Computed values

Task: estimate the GGA-PBEsol result for Fe5CoRh2 (P42/mmc).
Answer: net magnetization 2.2 μ_B/atom

Task: estimate the GGA-PBEsol result for Ni5Sn (Cmmm).
Answer: average volume per atom 12 Å^3/atom

Task: estimate the r2SCAN+rVV10 result for AlAgO2 (No. 122).
Answer: calculated E_g^dir 1.343 eV

Task: estimate the HSE06 hybrid DFT result for Al3GaIn3P7 (No. 160) (+2% isotropic strain within the (0001) plane).
Answer: calculated band gap E_g 1.8 eV

Q: What does GGA-PBEsol give for Al3PdSr (No. 107)?
A: The minimum optical phonon frequency ω_min at the Γ point (imaginary modes negative) is 103.0 1/cm.

Task: estimate the GGA-PBEsol result for Sn4CuPd2 (No. 12).
Answer: heat of formation -0.3 eV atom⁻¹

Q: What does rVV10 give for C18H12N2O2 (No. 2)?
A: The heat of formation is -0.2 eV atom⁻¹.

Task: estimate the HSE06 hybrid DFT result for AlGaCu2S4 (No. 82) (uniaxial strain ε = +1.5% along [110]).
Answer: calculated E_g^dir 2.603 eV, reciprocal of the direction-averaged inverse hole effective mass 0.654 m0 and ΔE vs. the undeformed cell 1.159 meV/atom

Q: What does r2SCAN+rVV10 give for WNbSe5 (No. 11) (+1.6% isotropic strain within the (100) plane)?
A: The D(E) averaged from about 0.4 eV below to about 0.4 eV above E_F is 0.183 states/eV per atom, the ΔE vs. the undeformed cell is 4.827 meV/atom and the direction-averaged in-plane stress σ_ip (positive for tension) is 2.234 GPa.

Q: What does HSE06 hybrid DFT give for RuAsSe (No. 4) (+1% isotropic strain within the (001) plane)?
A: The a is 6.120 angstrom, the cell parameter along the b axis is 6.117 angstrom, the c is 6.131 angstrom, the density is 8.033 g/cc, the nearest-neighbor distance averaged over all atoms is 2.429 angstrom and the d_min(Se–first shell) is 2.407 angstrom.
Experiment gives unstrained RuAsSe (arsenopyrite type, P21/c) a density of 8.11 g/cm³ (298 K, X-ray density).

Task: estimate the r2SCAN+SOC result for C6H6Se6 (No. 14) (remark: doubtful: it includes the strain energy of another functional's geometry).
Answer: heat of formation 0.2 eV atom⁻¹

Task: estimate the WC result for ScGe3S6H3 (No. 160).
Answer: average electron effective mass 0.67 m0

Q: What does RPA@PBEsol give for Co6N (No. 162) (nonmagnetic calculation) (remark: doubtful: it includes the strain energy of another functional's geometry)?
A: The E − E(FM start) is 215.2 meV per Co atom.

Task: estimate the GGA-PBEsol result for CsB3S5 (P1) (+3% uniaxial strain along [100], other dimensions held).
Answer: reciprocal of the direction-averaged inverse hole effective mass 2.016 m0, ΔE vs. the undeformed cell 3.577 meV/atom and uniaxial tensile stress (negative in compression) 1.711 GPa

Task: estimate the rVV10 result for C9H3Cl2NO2S (No. 15) (at a pressure of 3 GPa).
Answer: average electron effective mass 4.45 m0

Q: What does DFT-LDA give for PdS6Br2 (P-1) (remark: doubtful: it includes the strain energy of another functional's geometry)?
A: The heat of formation is -0.3 eV atom⁻¹.